At the r2SCAN+rVV10 level, a free-standing (-111) slab of monoclinic (P21/c) ZrO2 with 2 cation layers (2 F in place of one O, substitution density 4 per 44 Å² on each surface) (remark: not checked against measurements; it may have no barrier to the lower form; only metastable) shows a mean bond length of F bound to 1 cation (at the face with the higher vacuum level) of 1.89 Å, a mean Bader charge of F bound to 1 cation (at the face with the higher vacuum level) of -0.65 e, a mean bond length of F bound to 2 cations (at the face with the higher vacuum level) of 2.15 Å, a mean Bader charge of F bound to 2 cations (at the face with the higher vacuum level) of -0.73 e, a mean bond length of F bound to 3 cations (at the face with the higher vacuum level) of 2.24 Å and a mean Bader charge of F bound to 3 cations (at the face with the higher vacuum level) of -0.77 e.
At the r2SCAN+rVV10 level, a slab model of the tetragonal Hf0.5Zr0.5O2 (101) surface (P42/nmc, free-standing, 8 cation layers) (orientation referred to a 3.6 Å × 3.6 Å × 5.2 Å cell, cation planes alternately Hf and Zr, 4 surface O per 45 Å² on each face replaced with 2 F apiece) (remark: not checked against measurements; the film left that phase as it relaxed, and what it became depends on the search) shows a mean bond length of F bound to 1 cation (at the face with the higher vacuum level) of 1.88 Å, a mean Bader charge of F bound to 1 cation (at the face with the higher vacuum level) of -0.65 e, a mean bond length of F bound to 2 cations (at the face with the higher vacuum level) of 2.17 Å, a mean Bader charge of F bound to 2 cations (at the face with the higher vacuum level) of -0.76 e, a mean bond length of F bound to 3 cations (at the face with the higher vacuum level) of 2.24 Å and a mean Bader charge of F bound to 3 cations (at the face with the higher vacuum level) of -0.79 e.